DFT results

| crystal | symmetry | method | calculated minimum direct energy gap [eV] | calculated energy gap including spin-orbit interaction [eV] |
|---|---|---|---|---|
| bismuth scandium oxide (BiScO3) | R3c | hybrid DFT (HSE06) | 4.36 | 3.83 |